* tetragonal ZnBe<sub>3</sub>O<sub>4</sub> (I-42m), biaxially strained by +0.5% in the (001) plane: PBE0@PBE calculated E<sub>g</sub> (direct) 7.051 eV
* trigonal InBN<sub>2</sub> (P3m1): PW91 calculated E<sub>g</sub> (direct) 0.798 eV
* monoclinic W<sub>3</sub>Nb<sub>2</sub>TaC<sub>5</sub> (Cm), biaxially strained by +1% in the (010) plane: r²SCAN electronic DOS in a window of about ±0.4 eV centered on the Fermi energy 0.377 states/eV per atom, energy relative to the unstrained structure 3.756 meV per atom, average in-plane normal stress (+ tensile, − compressive) 5.187 GPa
* hexagonal SrKCO<sub>3</sub>F (P-6m2), biaxially strained by -2% in the (0001) plane: GGA-PBE (remark: doubtful) m<sub>h</sub>* (harmonic average over directions) 1.806 m0